Simulation summary

Calculations on a C atom (bonded to H, 2 C and Ru; one of 5 alike) of intact adsorbed (benzene)(1,3-cyclohexadiene)ruthenium on bare Ru(0001) (coverage 0.99 per nm²) with RPBE ΔSCF on r²SCAN+rVV10 geometries (remark: not checked against measurements; partly dissociated, with a bond stretched by over 18%; at best metastable, as a reacted form is lower) yield a core-level C 1s binding-energy shift (relative to C bonded to H, 2 C and Ru in gaseous Ru(C6H6)(chd), 1.43, 1.52 and 2.16 Å from its heavy neighbours, after adding the adsorbate-free surface's work function) of -0.11 eV.
With DFT (PBEsol), we obtain for ZrO₂:(Si,Ce) in the polar Pca2₁ phase, on 6.25% and 6.25% of cation sites respectively (fully relaxed, one Zr₂₈Si₂Ce₂O₆₄ special quasirandom structure (SQS), single-domain, x_1 along the long axis and x_3 along P, with P referenced to fluorite) (remark: not checked against measurements) a stiffness matrix element C44 of 62 GPa, a stiffness matrix element C55 of 63 GPa and a stiffness matrix element C66 of 86 GPa.
Calculations on the reaction H2O* + I* → HI* + OH* on Si-terminated tetragonal WSi2(112) with optB88-vdW//rev-vdW-DF2 (remark: not checked against measurements) yield a reaction energy E_rxn, non-interacting separate adsorbates of 0.28 eV.
With RPBE//r²SCAN+rVV10, we obtain for the reaction Hf* + 4 F* + 2 PMe3(g) → Hf vacancy + HfF4(PMe3)2(g) at a top Hf atom (originally bonded to 5 F and 1 O) on a-HfO₂ surface, F surface density 6.7 nm⁻² (cell area 1.19 nm²) (remark: not checked against measurements; one patch of a glass that a learned potential made; the surface is metastable, as it has a lower form) an energy change of the overall reaction per etched atom of 0.76 eV.
With r²SCAN+rVV10//rev-vdW-DF2, we obtain for C15 ZrZn₂ (remark: not checked against measurements) a formation energy from the elements of -0.39 eV/atom. Measurements on it find a formation enthalpy of -148 kJ/mol (298 K).
With r2SCAN meta-GGA, we obtain for C_i at the 90° C-core Shockley partial in the basal plane of SiC in P6₃mc (4H polytype, Burgers vector 1/3⟨1-100⟩, line along ⟨11-20⟩, glide plane (0001), core structure: glide set, with the double-period reconstruction, one defect per 12.3 Å of line) (remark: this method missed its lab check in Si) a dislocation binding energy of the defect with charge 0, positive if attractive of 5.42 eV and a dislocation binding energy of the defect with charge -1, positive if attractive of 5.94 eV.
Calculations on C on N's site in a stack of monoclinic HfO₂(010) between TiN(001) electrodes with 3.7 more O per nm² (topmost electrode plane facing the oxide at interface 1, 5 Ti ligands, N_s = 9.4×10¹³ cm⁻²) with DFT (PBEsol) (remark: one site in one model; not checked against measurements) yield a ΔE_f at the electrode Fermi energy (reference states: graphite, N₂ molecule) of 2.33 eV.
Calculations on a single N-for-O substitution in amorphous-phase Ga₂O₃ (n-type limit (E_F at the CBM), references ½N₂ and ½O₂) with HSE06 hybrid DFT (remark: a learned potential made the glass; not checked against measurements, and a related check on crystals missed) yield a σ of the defect formation energy E^f over all sampled sites for q = +1 of 0.41 eV and a σ of the defect formation energy E^f over all sampled sites for q = -1 of 0.30 eV.
Calculations on an antiparallel PtSe₂ homobilayer with an interlayer registry midway between AbC AcB and AbC BaC (biaxial strain ε = +2%, site order: bottom to top, uppercase = anion) with rev-vdW-DF2 (remark: not checked against measurements; sensitive to the choice of valence shells) yield an energy referenced to the AbC AcB stacking order of 33.30 meV per unit cell and a d_int (distance between the layers' facing atomic planes) of 2.884 Å.
Calculations on rutile-phase TiO₂ containing 1 In and 1 P in place of Ti atoms per 8 formula units (energetically most favorable arrangement found, stress-free monoclinic cell (Cm)) with r²SCAN+rVV10 (remark: not checked against measurements) yield an oxygen character of the valence-band-edge states of 0.97, a Ti character of the CBM of 0.92 and an O character of the CBM of 0.07.
Calculations on Hf(OMe)4 adsorbed on hydroxylated anatase TiO2(001), with 4.7 terminal OH per nm² (coverage 0.78 per nm², intact) with r²SCAN+rVV10 (remark: the real surface's reconstruction is left out) yield a net QTAIM charge of the adsorbate of 0.22 e and a VL shift upon adsorption of -1.03 eV.
With r2SCAN meta-GGA, we obtain for the Σ21 (4-21)[11-2] symmetric tilt grain boundary in rock-salt TiN (remark: not checked against measurements) an interfacial work of separation of 2.84 J/m².
Calculations on the electron-induced heterolysis MgI(NH₂) → MgI⁺ + NH₂⁻ in the gas phase with ωB97M-V//ωB97X-D3(BJ) (remark: not checked against measurements) yield a thermochemical threshold E_th(0 K) of 10.27 eV.
With r²SCAN + transition-state theory with a kT/h prefactor, we obtain for an O vacancy near the interface of amorphous HfO2 on amorphous InGaZnO4 (2.4 Å into the amorphous InGaZnO4 from interface 1, total charge +1, reaction: H in the O vacancy → the vacancy + H on a nearby anion) (remark: one path at one site in one model; the products have a lower arrangement; not checked against measurements) a log10 of the backward rate constant in s⁻¹, including ZPE correction, at 125 °C of 9.9 and a log10 of the backward rate constant in s⁻¹, including ZPE correction, at 400 °C of 11.4.
Calculations on an O atom (bonded to 1 In, 1 Ga and 2 Zn; 2.59 Å from the defect) at an O vacancy holding one H (charge +1; as H on metal; the missing O was bonded to 1 Ga and 3 Zn; nearest metals Ga at 1.7 Å, Zn at 2.1 Å, Zn at 2.1 Å, Zn at 2.3 Å and Ga at 3.0 Å) in amorphous mixed oxide of indium, gallium and zinc in the atomic proportions 1:3:2 with LAK on r²SCAN geometries (remark: such values missed their lab check; a learned potential made the glass) yield a nuclear quadrupole coupling constant C_Q of ¹⁷O of -3.39 MHz.
With r²SCAN-D4/SMD//B3LYP-D4, we obtain for the aqueous cleavage of the Sn-O bond of Sn(OH)3-OIn(OH)2(H2O) (a cluster model of an oxide of In, Ga, Zn or Sn, such as IGZO or ITO) by H3PO4 (with 3 extra explicit water molecules and 1 M etchant, route where the new group first attaches to the metal) (remark: this method missed its lab check; the metal has fewer neighbors than in many solids, so may react far more easily than its film; the metal may hold too few waters; ωB97M-V's barriers on metals are below measured ones; forms with a further bridge, which can be much lower, were left out) a largest free energy barrier at 25 °C measured from the reactants or any preceding minimum of 68.2 kJ mol⁻¹ and a log10 of the per-bond transition state theory rate in s⁻¹ at 25 °C in 1 M etchant of 0.8.